Ba₂MnUO₆ (Fm-3m, #225) | r2SCAN+U | cell volume per atom: 15.3 Å³/atom
TlRe₃Te₄Cl₂ (P-1, #2) | r2SCAN+rVV10 | cell volume per atom: 27.2 Å³/atom